{"compound": "GaN(10-10) terminated by one OH per top Ga and one H per top N, loaded with 6.1 HF/nm²", "system": "in-plane supercell area: 0.99 nm2", "method": "r2SCAN+rVV10", "remark": "a rebuilt layer, which a real surface needn't reach", "mean Bader charge before the modification (lifted surface O bonded to 1 H of the added atoms) [e]": -1.26, "mean Bader charge after the modification (lifted surface O bonded to 1 H of the added atoms) [e]": -1.23}